When Rb2AuI (Fm-3m) is calculated with HSE06, the density ρ is 4.994 g/cm^3, the average nearest-neighbor distance is 3.766 angstrom, the length of lattice vector a is 8.698 angstrom and the ⟨d⟩ from the Rb site to its 8 NNs is 3.766 angstrom. We ran PET-MAD-S 1.6 (machine-learned potential) on Sn<sub>2</sub>CGe (No. 156) and found that its second-order elastic constant C<sub>44</sub> is 29.88 GPa, its Poisson's ratio from the Hill-averaged bulk and shear moduli is 0.279, its Vickers hardness (empirical model) is 5.652 GPa, its longitudinal wave speed c<sub>L</sub> in a polycrystal is 4.461 km s⁻¹, its aggregate shear-wave velocity V<sub>S</sub> is 2.472 km s⁻¹ and its θ<sub>D</sub> from the mean sound velocity is 293.4 K. When YLu<sub>5</sub>Al<sub>2</sub>O<sub>2</sub> (No. 139) is calculated with PBEsol, the D(E) averaged from about 0.4 eV below to about 0.4 eV above E<sub>F</sub> is 0.579 states/eV per atom, the Hill-averaged shear modulus G<sub>H</sub> is 56.19 GPa, the Young's modulus (Voigt–Reuss–Hill average) is 141.2 GPa, the maximum zone-centre vibrational frequency of the computational cell is 446.0 1/cm, the energy of mixing ΔE<sub>mix</sub> (reference states: Y<sub>3</sub>AlO and Lu<sub>3</sub>AlO, both in space group Pm-3m) is -0.134 meV/atom and the Poisson's ratio from the Hill-averaged bulk and shear moduli is 0.256. When LuAlO3 (P21/m) is calculated with LDA, the calculated lowest direct band-gap energy E<sub>dir</sub> is 4.146 eV. We ran HISS on monoclinic barium carbonate (No. 11) and found that its calculated lowest direct band-gap energy E<sub>dir</sub> is 7.318 eV. We ran rev-vdW-DF2 on HfZrCo<sub>2</sub>Zn (No. 5) and found that its D(E) averaged from about 0.4 eV below to about 0.4 eV above E<sub>F</sub> is 0.886 states/eV per atom. We ran PET-OMat-S (machine-learned potential) on PdSbAs (No. 31) (remark: doubtful: it relaxed to a cell whose proportions differ from the given one's by over 8%) and found that its lowest zone-center optical phonon frequency (negative if imaginary) is 67.51 1/cm. We ran LDA on ZnTlAlSe<sub>3</sub>Te (No. 1) ((001) plane strained biaxially by -1.5%, remaining dimensions unchanged) and found that its calculated lowest direct band-gap energy E<sub>dir</sub> is 0.489 eV. We ran r²SCAN on Y5ScC4 (C2/m) and found that its D(E) averaged from about 0.4 eV below to about 0.4 eV above E<sub>F</sub> is 0.349 states/eV per atom, its maximum zone-centre vibrational frequency of the computational cell is 584.1 1/cm and its energy of mixing ΔE<sub>mix</sub> (reference states: Y<sub>3</sub>C<sub>2</sub> and Sc<sub>3</sub>C<sub>2</sub>, both in space group P-3m1) is 31.39 meV/atom. We ran MS-B86bl on BaAg<sub>2</sub>SiSe<sub>4</sub> (No. 121) and found that its cell volume per atom is 27 Å^3/atom. When SrAgAsO4 (Cmcm) is calculated with PBEsol, the calculated lowest direct band-gap energy E<sub>dir</sub> is 2.200 eV. When Sr<sub>2</sub>PtCu (No. 160) is calculated with PBEsol, the D(E) averaged from about 0.2 eV below to about 0.2 eV above E<sub>F</sub> is 0.692 states/eV per atom, the average electron speed at the Fermi level is 4.178 10⁵ m/s, the Hill-averaged shear modulus G<sub>H</sub> is 11.39 GPa, the Young's modulus (Voigt–Reuss–Hill average) is 30.04 GPa, the second-order elastic constant C<sub>11</sub> is 73.78 GPa and the second-order elastic constant C<sub>12</sub> is 35.78 GPa. We ran PBEsol on Sn5GeSi4 (Imm2) and found that its formation energy from the elements is 0.1 eV atom⁻¹. When Ni<sub>2</sub>AgZn (No. 225) (pressure: 16 GPa) is calculated with r²SCAN, the lowest zone-center optical phonon frequency (negative if imaginary) is 204.0 1/cm. We ran HSE06 on NaLi<sub>2</sub>Sb (No. 38) (remark: doubtful) and found that its harmonic mean of the directional hole effective masses is 0.446 m_e. When PbCd<sub>2</sub>ZnSe<sub>4</sub> (No. 6) (+1.2% biaxial strain parallel to (001)) is calculated with PBEsol, the cell volume per atom is 28 Å^3/atom.